First-principles data

1. In3Ga4N7 (R3m): PET-OMAD-S (machine-learned potential) c44 57.51 GPa
2. LiGaS2 (lithium gallium sulfide) (P3m1): GGA-PBEsol c44 11.24 GPa, Poisson's ratio ν_H in the Hill approximation 0.325, longitudinal acoustic velocity (polycrystalline average) 4.756 km/s, S-wave velocity of the polycrystalline material 2.420 km/s, Debye temperature from elastic constants 297.2 K